First-principles data

compound  symmetry  system  theory  remark  result  measured
NaLiSbNbO6  R3  Mo substituting for Sb, 1 in 4  DFT (PBEsol)  doubtful: it includes the strain energy of another functional's geometry  substitution energy -1.50 eV  -
Nb-W compound NbW  #65  (010) surface plane, 6.8 Å film  r2SCAN meta-GGA  -  workfunction 4.77 eV  -
CsRbSnI<sub>4</sub>Br<sub>2</sub>  #119  -  DFT (PBEsol)  doubtful: the cell and its end members may not have kept one structure  mixing energy relative to CsRbSnI<sub>6</sub> and CsRbSnBr<sub>6</sub> in the F-43m structure 6.904 meV per atom  -
rock-salt GeC  Fm-3m  (001) surface, 10.9 Å film  DFT-LDA  -  workfunction 4.82 eV  -
BaSrTi2O6  P4/mmm  -  DFT (PBEsol)  -  V/N 12.2 Å^3/atom  -
6R-calcium disilicide  -  Cd<sub>Ca</sub>, 1 in 8  PBE+D3(BJ)  -  N(E) within ~0.4 eV of E<sub>F</sub> 0.208 states/eV per atom  -
cobalt  -  (0001)-oriented film, about 12 Å thick  DFT-LDA  -  N(E) within ~0.2 eV of E<sub>F</sub> 0.930 states/eV per atom; spin polarization P close to the Fermi level -63.12 %; highest spin moment of any atom 1.712 μ_B  -
WMo<sub>2</sub>S<sub>4</sub>TeSe  -  2D sheet  rSCAN  doubtful  VBM depth below vacuum 5.45 eV  -
tantalum niobium carbide (TaNb<sub>2</sub>C<sub>3</sub>)  #71  (010) surface plane, 4.4 Å film  DFT (PBEsol)  -  N(E) within ~0.2 eV of E<sub>F</sub> 0.386 states/eV per atom  -
aluminum vanadium gallium oxide (Al<sub>6</sub>VGaO<sub>12</sub>)  #146  -  SevenNet-l3i5 (machine-learned potential)  -  transverse acoustic velocity v<sub>T</sub> in polycrystalline form 5.099 km s⁻¹; elastic Debye temperature θ<sub>D</sub> 808.7 K  -
calcium osmium hydride (Ca<sub>2</sub>OsH<sub>6</sub>)  #225  -  DFT (PBE)  doubtful  directional harmonic mean hole mass ⟨1/m<sub>h</sub>*⟩⁻¹ 6.467 m_0  -
CsSnI<sub>2</sub>Cl  #123  -  r2SCAN meta-GGA  -  directional harmonic mean hole mass ⟨1/m<sub>h</sub>*⟩⁻¹ 0.054 m_0  -
ZrGe2Si3N8  Pm  -  HSE06 hybrid DFT  -  calculated energy band gap 3.66 eV  -
ordered RbBr<sub>0.5</sub>I<sub>0.5</sub>  #123  S<sub>I</sub>, 1 in 8  MACE-MPA-0+D3(BJ) (machine-learned potential)  -  substitution energy 1.99 eV  -
Mg-Ru compound Mg<sub>3</sub>Ru<sub>2</sub>  #213  (001) surface plane, 7.0 Å film  DFT-LDA  doubtful: it includes the strain energy of another functional's geometry  surface energy per unit area 1.74 J/m²  -
scandium aluminate  #161  -  SevenNet-l3i5 (machine-learned potential)  -  K<sub>0</sub> 185 GPa  ScAlO3 (GdFeO3-type perovskite, Pnma): bulk modulus = 218 GPa (isothermal, from high-pressure compression)